DFT results

At the r2SCAN on r2SCAN+rVV10 geometries level, an N atom (in C6H20N4Ta; bonded to 2 C and Ta; one of 2 alike) of the adsorbed product of the step O-Ta(NMe2)4* + NH3 → O-Ta(NH2)(NMe2)3* + HNMe2 (earlier: Ta(NMe2)5 binds at O-H and loses NMe2 as HNMe2) on α-cristobalite SiO2(101) with 4.9 single silanols per nm² (coverage 0.61 per nm²) (remark: the product may have lower forms) shows a ground-state q_Bader(N) of -1.26 e, a N Bader charge (core-hole state, incl. hole charge) of -1.19 e, a gain in QTAIM electron population of the adsorbate due to the core hole (exaggerates the charge transfer) of 0.14 and a difference between the highest and lowest initial-state N 1s shifts of like atoms of 0.17 eV.
At the r2SCAN on r2SCAN+rVV10 geometries level, an N atom (in BClH3N2; bonded to 2 H and N; donating an H bond to N) of the adsorbed product of the step N-BCl2* + N2H4 → N-BCl(NHNH2)* + HCl (earlier: BCl3 binds at N-H and loses Cl as HCl) on β-Si3N4(0001) with 6.0 NH2 and 6.0 NH per nm² (coverage 0.67 per nm²) (remark: the product may have lower forms) shows a ground-state q_Bader(N) of -0.79 e, a N Bader charge (core-hole state, incl. hole charge) of -0.94 e and a gain in QTAIM electron population of the adsorbate due to the core hole (exaggerates the charge transfer) of 0.16.
According to r2SCAN on r2SCAN+rVV10 geometries, an N atom (in C8H25N4Sn; bonded to 2 C and Sn; one of 2 alike) of reacted Sn(NMe2)4 (turned into C8H25N4Sn (with H from the slab, on Hf and N)) on aminated m-HfO2(001) with 3.8 bridging NH2/nm² and 3.8 bridging OH/nm² (coverage 0.95 per nm²) (remark: the surface is metastable, as it has a lower form; other products may be lower) has a ground-state q_Bader(N) of -1.28 e, a N Bader charge (core-hole state, incl. hole charge) of -1.20 e, a gain in QTAIM electron population of the adsorbate due to the core hole (exaggerates the charge transfer) of 0.16 and a difference between the highest and lowest initial-state N 1s shifts of like atoms of 0.29 eV.
According to r2SCAN meta-GGA, Al_B–N_B in h-BN [P6_3/mmc] (at the measured lattice, charge 0) has a Bader effective charge of an individual N atom at a distance of 2.8 Å from the defect center of -2.24 e, a Bader effective charge of an individual N atom at a distance of 3.0 Å from the defect center of -2.31 e, a 2-atom average of the B net atomic charge (Bader) at 3.3 Å from the defect center of 2.21 e, a 2-atom average of the B net atomic charge (Bader) at 3.4 Å from the defect center of 2.22 e, a Bader effective charge of an individual B atom at a distance of 3.6 Å from the defect center of 2.21 e and a Bader effective charge of an individual B atom at a distance of 3.7 Å from the defect center of 2.21 e.
At the r2SCAN on r2SCAN+rVV10 geometries level, an N atom (in C4H11NSi; bonded to 2 C and Si, and to Ru of the surface) of reacted SiH3(NEt2) (split into C4H11NSi (on O and Ru) and 2 × H (on Ru)) on 0.25 ML O(hcp)/Ru(0001)-(2×2) (coverage 0.99 per nm²) (remark: other products may be lower) shows a ground-state q_Bader(N) of -1.40 e, a N Bader charge (core-hole state, incl. hole charge) of -1.28 e and a gain in QTAIM electron population of the adsorbate due to the core hole (exaggerates the charge transfer) of 0.63.
At the r2SCAN on r2SCAN+rVV10 geometries level, an N atom (bonded to 2 C and Si) of intact adsorbed SiMe(NMe2)3 on bare Cu(111) surface (coverage 1.14 per nm²) shows a ground-state q_Bader(N) of -1.56 e.
According to r2SCAN on r2SCAN+rVV10 geometries, a surface N atom (bonded to 2 H and Al, and to Mo of the adsorbate; 0.1 Å above the adsorbate-free surface's top heavy atom) beside intact adsorbed MoO2Cl2 on NH2/H-terminated AlN(10-10) (one NH2 on each top-layer Al, one H on each top-layer N) (coverage 1.08 per nm²) has a ground-state q_Bader(N) of -1.56 e and a N Bader charge (core-hole state, incl. hole charge) of -1.42 e.
At the r2SCAN on r2SCAN+rVV10 geometries level, an N atom (in C4H13N2OTi; bonded to 2 C and Ti) of the adsorbed product of the step O-Ti(NMe2)3* + H2O → O-Ti(NMe2)2(OH)* + HNMe2 (earlier: Ti(NMe2)4 binds at O-H and loses NMe2 as HNMe2) on amorphous Ta2O5 with a surface OH density of 4.7 nm⁻² (coverage 0.79 per nm²) (remark: one small patch, and a learned potential made the glass; the surface is metastable, as it has a lower form; the product may have lower forms) shows a ground-state q_Bader(N) of -1.23 e, a N Bader charge (core-hole state, incl. hole charge) of -1.17 e and a gain in QTAIM electron population of the adsorbate due to the core hole (exaggerates the charge transfer) of 0.23.
According to r2SCAN on r2SCAN+rVV10 geometries, an N atom (bonded to 2 C and Ta, and to Ti of the surface; one of 2 alike) of intact adsorbed Ta(NtBu)(NEt2)3 on bare C54-TiSi2(001) (coverage 0.64 per nm²) (remark: the thin slab distorts; the surface is metastable, as it has a lower form; partly dissociated, with a bond stretched by over 18%; at best metastable, as a reacted form is lower; a bond of the surface opens) has a ground-state q_Bader(N) of -1.28 e, a N Bader charge (core-hole state, incl. hole charge) of -1.20 e, a gain in QTAIM electron population of the adsorbate due to the core hole (exaggerates the charge transfer) of 0.63 and a difference between the highest and lowest initial-state N 1s shifts of like atoms of 0.10 eV.
According to r2SCAN on r2SCAN+rVV10 geometries, an N atom (in C6H18N3Ti; bonded to 2 C and Ti, and to Si of the surface) of the adsorbed product of the step Ti(NMe2)4 → Ti(NMe2)3* + NMe2* on bare Si(100), with buckled dimers (p(2×2)) (coverage 0.85 per nm²) (remark: the product may have lower forms) has a ground-state q_Bader(N) of -1.50 e, a N Bader charge (core-hole state, incl. hole charge) of -1.34 e and a gain in QTAIM electron population of the adsorbate due to the core hole (exaggerates the charge transfer) of 0.27.
At the r2SCAN on r2SCAN+rVV10 geometries level, an N atom (bonded to 3 C and Al) of intact adsorbed AlH3(NEtMe2) on hydroxylated α-Al2O3(0001) slab carrying 15.3 bridging OH groups per square nanometer of surface (coverage 0.73 per nm²) shows a ground-state q_Bader(N) of -1.21 e, a N Bader charge (core-hole state, incl. hole charge) of -1.19 e and a gain in QTAIM electron population of the adsorbate due to the core hole (exaggerates the charge transfer) of 0.09.
According to r2SCAN on r2SCAN+rVV10 geometries, a surface N atom (bonded to 2 H and 3 Ti; donating 2 H bonds to O; 0.1 Å above the adsorbate-free surface's top heavy atom) beside reacted MeSO3H (split into CH3O3S (with no bond to the surface) and H (on N)) on TiN(111), with a full layer of NH in the places of the next N (coverage 1.08 per nm²) (remark: an idealized termination; other products may be lower) has a ground-state q_Bader(N) of -1.54 e and a N Bader charge (core-hole state, incl. hole charge) of -1.40 e.
At the r2SCAN on r2SCAN+rVV10 geometries level, an N atom (bonded to 2 C and Hf, and to In of the surface) of intact adsorbed HfCp(NMe2)3 on clean InP(110) slab (coverage 0.68 per nm²) shows a ground-state q_Bader(N) of -1.27 e, a N Bader charge (core-hole state, incl. hole charge) of -1.21 e and a gain in QTAIM electron population of the adsorbate due to the core hole (exaggerates the charge transfer) of 0.25.
According to r2SCAN meta-GGA, F_N–Sc_Ga in wurtzite GaN [P6_3mc] (charge 0) has a Bader effective charge of an individual N atom at a distance of 3.0 Å from the defect center of -1.59 e, a Bader effective charge of an individual Ga atom at a distance of 3.1 Å from the defect center of 1.62 e, a Bader effective charge of an individual Ga atom at a distance of 3.2 Å from the defect center of 1.60 e, a 2-atom average of the N net atomic charge (Bader) at 3.5 Å from the defect center of -1.60 e, a Bader effective charge of an individual Ga atom at a distance of 3.6 Å from the defect center of 1.63 e and a Bader effective charge of an individual N atom at a distance of 3.6 Å from the defect center of -1.61 e.
According to r2SCAN on r2SCAN+rVV10 geometries, an N atom (in C3H11AlN; bonded to 3 C and Al) of reacted AlH3(NMe3) (split into C3H11AlN (on Mo) and H (on Mo)) on bare Mo(110) (coverage 0.89 per nm²) (remark: other products may be lower) has a ground-state q_Bader(N) of -1.31 e.
According to r2SCAN on r2SCAN+rVV10 geometries, an N atom (bonded to 2 N) of intact adsorbed benzotriazole on pristine p(2×2)-reconstructed Ge(100) with buckled dimers (coverage 0.78 per nm²) (remark: less sure, as electrons probably drifted into a level that the hole pulls down) has a N Bader charge (core-hole state, incl. hole charge) of -0.41 e and a gain in QTAIM electron population of the adsorbate due to the core hole (exaggerates the charge transfer) of 0.66.
According to r2SCAN on r2SCAN+rVV10 geometries, an N atom (in C4H13N2OSn; bonded to 2 C and Sn, and to Ga of the surface) of the adsorbed product of the step O-Sn(NMe2)3* + H2O → O-Sn(NMe2)2(OH)* + HNMe2 (earlier: Sn(NMe2)4 binds at O-H and loses NMe2 as HNMe2) on hydroxylated (010) surface of β-Ga2O3 with OH densities of 5.8 nm⁻² (terminal) and 5.8 nm⁻² (bridging) (coverage 0.73 per nm²) (remark: the product may have lower forms) has a ground-state q_Bader(N) of -1.25 e, a N Bader charge (core-hole state, incl. hole charge) of -1.19 e and a gain in QTAIM electron population of the adsorbate due to the core hole (exaggerates the charge transfer) of 0.30.
According to r2SCAN on r2SCAN+rVV10 geometries, an N atom (bonded to 2 C and Hf; one of 2 alike) of intact adsorbed HfCp(NMe2)3 on bare Al(111) (coverage 0.91 per nm²) (remark: the hole is probably overscreened in this small cell; a charge-transfer final state, so the main line may lie higher) has a N Bader charge (core-hole state, incl. hole charge) of -1.20 e and a gain in QTAIM electron population of the adsorbate due to the core hole (exaggerates the charge transfer) of 0.70.
According to r2SCAN meta-GGA, N at a vacancy trap on the W sublattice of W2C (tungsten carbide) [P-31m] (N next to 5 W and 2 C) has a q_Bader(N) of -1.45 e and a Bader atomic volume of nitrogen of 9.5 Å3.
According to r2SCAN on r2SCAN+rVV10 geometries, an N atom (in NH2; bonded to 2 H, and to In of the surface) of the adsorbed product of the step NH3 → NH2* + H* (NH3 dissociates at a bond to H) on bare InAs(110) (coverage 0.64 per nm²) (remark: the product may have lower forms) has a ground-state q_Bader(N) of -1.31 e, a N Bader charge (core-hole state, incl. hole charge) of -1.24 e and a gain in QTAIM electron population of the adsorbate due to the core hole (exaggerates the charge transfer) of 0.40.
At the r2SCAN on r2SCAN+rVV10 geometries level, an N atom (in C6H18N3Sn; bonded to 2 C and Sn) of reacted Sn(NMe2)4 (split into C6H18N3Sn (on Ta) and C2H6N (on Ta)) on clean, distorted cubic TaN(100) surface (coverage 0.65 per nm²) (remark: the thin slab distorts; the surface is metastable, as it has a lower form; other products may be lower; the hole is probably overscreened in this small cell) shows a N Bader charge (core-hole state, incl. hole charge) of -1.19 e and a gain in QTAIM electron population of the adsorbate due to the core hole (exaggerates the charge transfer) of 0.59.
At the r2SCAN on r2SCAN+rVV10 geometries level, an N atom (bonded to C and W) of intact adsorbed W(NtBu)2(NMe2)2 on clean MgO(100) slab (coverage 0.57 per nm²) (remark: less sure, as electrons probably drifted into a level that the hole pulls down) shows a N Bader charge (core-hole state, incl. hole charge) of -1.11 e and a gain in QTAIM electron population of the adsorbate due to the core hole (exaggerates the charge transfer) of 0.19.
According to r2SCAN meta-GGA, migration of the nitrogen interstitial in NiSi2 (nickel silicide) [Fm-3m] (at the highest saddle for diffusion in three dimensions, N next to 2 Si and 2 Ni) has a q_Bader(N) of -2.06 e and a Bader atomic volume of nitrogen of 12.2 Å3.
At the r2SCAN on r2SCAN+rVV10 geometries level, an N atom (in C4H13N2Si; bonded to 2 C and Si, and to In of the surface) of the adsorbed product of the step O-H* + SiH(NMe2)3 → O-SiH(NMe2)2* + HNMe2 on hydroxylated bixbyite In2O3(111), with 3.4 bridging OH per nm² (coverage 0.56 per nm²) (remark: the product may have lower forms) shows a ground-state q_Bader(N) of -1.47 e, a N Bader charge (core-hole state, incl. hole charge) of -1.31 e and a gain in QTAIM electron population of the adsorbate due to the core hole (exaggerates the charge transfer) of 0.22.
At the r2SCAN meta-GGA level, an added nitrogen atom in amorphous TiN (in one cell, at the most stable site, with nearby atoms Ti 1.97, Ti 2.01, Ti 2.06, Ti 2.18, Ti 2.37 Å away) (remark: a most stable site has a host atom moved to another place, and a lower one may have been missed; a learned potential made the glass) shows a partial charge on nitrogen from Bader analysis of -1.77 e, an approximate volume change per added N atom of 6.7 Å3 and a max. displacement u_max of the host atoms (reached by N) of 2.01 Å.